Computed values

Ir–acac bond cleavage on Ir(100) (Ir(acac)(CO)* → Ir(CO)* + acac*), acac: acetylacetonate by harmonic transition-state theory on RPBE//rev-vdW-DF2 (remark: the saddle is mainly another motion than the bond's breaking) -> log10 of the forward rate constant in s⁻¹ (200 °C) 7.4, log10 of the forward rate constant in s⁻¹ (300 °C) 8.5, log10 of the forward rate constant in s⁻¹ (400 °C) 9.3, log10 of the backward rate constant in s⁻¹ (300 °C, per site at unit coverages) 6.7
reaction Ru(Cp)* → Ru* + (Cp)* on Ru(10-15) by harmonic transition-state theory on r²SCAN+rVV10//rev-vdW-DF2 (remark: the same calculation in rev-vdW-DF2 missed its lab check on barriers; an adsorbate's ring lies on the surface, and has nearly left its metal) -> log10 of the forward rate constant in s⁻¹ (200 °C) 1.7, log10 of the forward rate constant in s⁻¹ (300 °C) 3.7, log10 of the forward rate constant in s⁻¹ (400 °C) 5.1
the reaction CH2C(OH)CHCO* → CH2C(O)CHCO* + H* on Rh(100) by harmonic transition-state theory on RPBE//rev-vdW-DF2 -> log10 of the forward rate constant in s⁻¹ (200 °C) 9.0, log10 of the forward rate constant in s⁻¹ (300 °C) 9.7, log10 of the forward rate constant in s⁻¹ (400 °C) 10.2, log10 of the backward rate constant in s⁻¹ (300 °C, per site at unit coverages) 5.2, log10 of the reaction probability per collision from the gas (300 °C) 0.0
reaction Mo(CH2CHCH2)Cp(CO)2* → MoCp(CO)2* + CH2CHCH2* on Mo(110) precovered with 9.1 NH per nm², surface cell area 1.75 nm² by harmonic transition-state theory on rev-vdW-DF2 (remark: this method missed its lab check on clean surfaces' barriers; the layer has a lower arrangement that the search missed; the layer rearranges into a higher form than its reference, and a lower one may exist; the barrier may be far too high, as the top wasn't joined to the reactant; no saddle, as the path falls straight to the products; may be too fast, as any rise to the separated fragments isn't counted) -> log10 of the forward rate constant in s⁻¹ (200 °C) 10.3, log10 of the forward rate constant in s⁻¹ (300 °C) 10.8, log10 of the forward rate constant in s⁻¹ (400 °C) 11.1, log10 of the reaction probability per collision from the gas (300 °C, if the layer doesn't block it) 0.0